Computed values

Calculations on the potassium europium fluoride K₂EuF₆ (Immm, orthorhombic) with r2SCAN shifted to the HSE06 gap yield a refractive index at 589 nm (along a) of 0.74, a refractive index at 589 nm (along b) of 1.83 and a refractive index at 589 nm (along c) of 2.57.
Calculations on alpha-ZnP₂O₆ with r²SCAN yield an electron mass (at 8° from the normal to the bc plane) of 0.47 m_e, an electron mass (along b) of 0.47 m_e and an electron mass (at 8° from c) of 0.49 m_e.
Calculations on the scandium rhodium germanide Sc₃Rh₂Ge₄ (C2/m, monoclinic) with r²SCAN yield a formation energy of -0.86 eV per atom.
With r²SCAN, we obtain for the sodium rhodium oxide Na₃RhO₄ (P2/c, monoclinic) a states at the Fermi level of 0.21 per eV per atom.
With r²SCAN, we obtain for Ba₇Pd₄Pt intermetallic (Cm, monoclinic) (remark: metallic, and in good metals electrons carry most of the heat) a bulk over shear modulus of 2.48, a longitudinal sound speed of 2.58 km/s, a transverse sound speed of 1.32 km/s, a mean sound speed of 1.48 km/s, a Debye temperature of 133 K and a minimum lattice thermal conductivity of 0.26 W/(m K).
With r2SCAN+rVV10, we obtain for Ru2I5Cl (Amm2) a field gradient Vzz (Ru) of 14.3 ×10²¹ V/m², a field gradient's asymmetry (Ru) of 0.11, a quadrupole coupling size (Ru) of 160 MHz, a highest NQR line (Ru) of 47.8 MHz, a field gradient Vzz (Cl) of -20.0 ×10²¹ V/m² and a field gradient's asymmetry (Cl) of 0.05.
Calculations on Sr₂Pt₄Zn₃Ga intermetallic (P4̄m2, tetragonal) with r²SCAN yield a bulk modulus of 102 GPa.
Calculations on stillwellite-type PbBPO₅ with r²SCAN yield a mean Bader basin volume (Pb) of 20.2 Å³, a mean Bader basin volume (B) of 1.2 Å³, a mean Bader basin volume (P) of 2.8 Å³ and a mean Bader basin volume (O) of 14.2 Å³.
With r²SCAN, we obtain for Ta3CoN (P-1) a states at the Fermi level per eV per atom of its element (Ta 5d) of 0.68, a states at the Fermi level per eV per atom of its element (Co 3d) of 0.93 and a states at the Fermi level per eV per atom of its element (N 2p) of 0.076.
Calculations on Sc₁₁Ni₄Cu₉ intermetallic (Cmmm, orthorhombic) with r²SCAN yield a volume of 16.2 Å³ per atom.
Calculations on verneite (Na₂Ca₃Al₂F₁₄) with r²SCAN yield an energy above hull of 0.0 meV/atom, a cohesive energy of 5.22 eV/atom and a density of 3.04 g/cm³. When Na2Ca3Al2F14 (I213) is measured, the density is 2.974 g/cm³ (verneite, from unit cell and empirical formula of natural sample, X-ray density).
Calculations on Cr₂GeTe₆ (P3̄1m, trigonal) with r2SCAN+rVV10 yield an elastic constant (C11) of 84.7 GPa, an elastic constant (C12) of 35.8 GPa, an elastic constant (C13) of 35.4 GPa, an elastic constant (C33) of 62.6 GPa, an elastic constant (C44) of 18.1 GPa and an elastic constant (C15) of 8.1 GPa.
Calculations on ordered MgSe₀.₇₅S₀.₂₅ (Pm3̄m, cubic) with r²SCAN yield a bulk over shear modulus of 1.42, a longitudinal sound speed of 5.91 km/s, a transverse sound speed of 3.56 km/s, a mean sound speed of 3.94 km/s, a Debye temperature of 434 K and a minimum lattice thermal conductivity of 0.99 W/(m K).
Calculations on Mn(PO₄)F (P2₁/c, monoclinic) with HSE06 yield a theoretical least direct gap of 2.38 eV.
Calculations on the rubidium indium aluminum bromide RbInAl₂Br₈ (R3̄, rhombohedral) with r2SCAN+rVV10 yield a field gradient Vzz (Rb) of -1.99 ×10²¹ V/m², a field gradient's asymmetry (Rb) of 0.00, a quadrupole coupling size (Rb) of 6.43 MHz, a highest NQR line (Rb) of 3.21 MHz, a field gradient Vzz (In) of 0.131 ×10²¹ V/m² and a field gradient's asymmetry (In) of 0.00.
Calculations on the magnesium vanadium oxide MgVO₂ (Fd3̄m, cubic) with r2SCAN+U yield a nearest neighbours (Mg–O) of 2.10 Å and a nearest neighbours (V–O) of 2.17 Å.